{"compound": "Al(111) with adsorbed MoCl5 and no other surface species or termination layer", "system": "coverage 0.91 per nm², intact", "method": "r2SCAN+rVV10", "shortest Mo(adsorbate)-Al(surface) bond length [Å]": 2.75, "shortest Cl(adsorbate)-Al(surface) bond length [Å]": 2.34, "maximum adsorption-induced Mo–Cl bond length change [Å]": 0.278}